Q: What does r2SCAN meta-GGA give for TiS (space group P-6m2)?
A: The density of states within about 0.4 eV of the Fermi energy is 0.265 states/eV per atom.

Task: estimate the rev-vdW-DF2 result for La4SnPb3O4 (space group I4mm).
Answer: formation enthalpy -2.29 eV atom⁻¹